Calculations on Ba₈Sr₇Ca₈EuMo₈O₄₈ (P1, triclinic) with DFT (r2SCAN) yield a K_0 of 122 GPa.